Calculated properties

Within HSE06+D3, C8H2Cl4O4 in C2/m (at 6 GPa) is found to have a longest distance from Cl to its first shell of neighbours of 1.685 Å and a change in volume of -23.85 %. Within r2SCAN+D3(BJ), SiCl2F3I in Cmce (at 2 GPa) is found to have a longest distance from Cl to its first shell of neighbours of 2.508 Å and a change in volume of -11.14 %.